GePPd5 in P4/mmm, no. 123
functional: DFT (PBEsol)
enthalpy of formation: -0.51 eV per atom